Calculated properties

According to DFT-HSE06, magnesium chromium hydride (Mg3CrH8) [P2_12_12_1] has a calculated band-gap energy of 3.28 eV. According to DFT-HSE06, calcium lutetium copper selenide (CaLuCuSe3) [Cmcm] has a calculated band-gap energy of 1.89 eV.